When a free-standing (101) slab of polar orthorhombic (Pca21) ZrO₂ with 8 cation layers (polar axis c, with 3 HCl taken up on each face per 37 Å² cell) is calculated with r2SCAN on r2SCAN+rVV10 geometries (remark: not checked against measurements; includes the effect of the field from its faces' net charge; the bare film is only metastable; it may have no barrier to the lower form; only metastable), the reaction energy per HCl taken up by the bare film (negative if exothermic) is -1.442 eV.